DFT results

formula, symmetry, case, theory, result, measured
Ba3Bi4O12, Im-3m, -, DFT-r2SCAN, density 7.61 g/cm^3; E_hull (compound itself excluded from the hull) 22 meV per atom; energy of cohesion 4.31 eV/atom; N(EF) 0.08 per eV per atom, -
Ba2AgIn3, Cm, -, DFT-r2SCAN, density 6.34 g/cm^3; E_hull (compound itself excluded from the hull) 32 meV per atom; energy of cohesion 2.89 eV/atom; N(EF) 0.62 per eV per atom, -
BiGaO4, P2/c, nonmagnetic calculation, DFT-r2SCAN, density 8.28 g/cm^3; energy of cohesion 4.11 eV/atom, -
cubic BaZrO3, Pm-3m, -, DFT-r2SCAN, density 6.18 g/cm^3; E_hull (compound itself excluded from the hull) -52 meV per atom; energy of cohesion 6.85 eV/atom, "density = 6.26 g/cm³ (cubic, theoretical (X-ray) density)"
La6ThTi4TcSb6O36, P321, -, DFT-r2SCAN, density 5.83 g/cm^3; energy of cohesion 5.94 eV/atom, -
Bi3SbS6, P2_1/m, -, r2SCAN+rVV10, density 6.02 g/cm^3; energy of cohesion 3.28 eV/atom, -
Ba2ZnAs2S6, P21, -, optB86b-vdW, density 3.80 g/cm^3; E_hull (compound itself excluded from the hull) 51 meV per atom, -
Dy5Co(BO3)6, P-3, -, DFT-r2SCAN, density 6.11 g/cm^3; E_hull (compound itself excluded from the hull) 64 meV per atom, -
Pd2AuGe, Pnma, -, DFT-r2SCAN, density 12.41 g/cm^3; energy of cohesion 4.16 eV/atom; N(EF) 0.339 per eV per atom, -
NaY5W12O32, P2/m, -, DFT-r2SCAN, density 8.36 g/cm^3; E_hull (compound itself excluded from the hull) 87 meV per atom; energy of cohesion 6.69 eV/atom, -
Mo10As7, Pm, -, DFT-r2SCAN, density 8.35 g/cm^3; E_hull (compound itself excluded from the hull) 149 meV per atom; energy of cohesion 4.63 eV/atom; N(EF) 0.58 per eV per atom, -
Mg20Zn7Mn8O35, R-3, -, DFT-r2SCAN, density 4.74 g/cm^3; E_hull (compound itself excluded from the hull) 42 meV per atom; energy of cohesion 4.84 eV/atom, -
LiCuCdGeS4, I-4, -, DFT-r2SCAN, density 3.85 g/cm^3; E_hull (compound itself excluded from the hull) 5 meV per atom; energy of cohesion 3.54 eV/atom, -
Hg11Te12, P-42m, -, r2SCAN+rVV10, density 7.89 g/cm^3; E_hull (compound itself excluded from the hull) 48 meV per atom; energy of cohesion 1.77 eV/atom; N(EF) 0.34 per eV per atom, -
Ba10Sr6La4Cu5O10N10, Immm, -, DFT-PBEsol, density 5.97 g/cm^3; E_hull (compound itself excluded from the hull) 44 meV per atom; N(EF) 0.23 per eV per atom, -
Hg3ZnTeS3, R3m, -, DFT-r2SCAN, density 7.00 g/cm^3; E_hull (compound itself excluded from the hull) 78 meV per atom; energy of cohesion 2.09 eV/atom, -